Computed values

With HISS, we obtain for a Si vacancy with added 4 H near the interface of SiO2 on the polar faces of 4H-SiC (0.7 Å from the SiO2/4H-SiC(0001) Si-face interface (interface 1), on the 4H-SiC side) (remark: one site in one model; one charge is only metastable; the defect moves or rebonds away from this site; includes a wider rearrangement of the stack; its depth differs with its charge; the same calculation in HSE06 missed its lab check) a transition level above valence band of 4H-SiC (+4/0) of -0.79 eV.